Simulation summary

Task: estimate the DFT (PBEsol) result for Ca₃Nb₄Pb₃S₁₆ in C2/m.
Answer: d_avg (Ca site to first-shell neighbours) 3.262 Å